formula, symmetry, method, Mg₄Ta₂O₉–Mg₄Nb₂O₉ mixing energy (P3̄c1 endmembers as reference) [meV per atom]
Mg₈Ta₃NbO₁₈, No. 143, MACE-MPA-0 (machine-learned potential), -0.256